KNaMg2P2 (P4mm) | DFT (LDA) | mean atomic volume: 22 Å^3/atom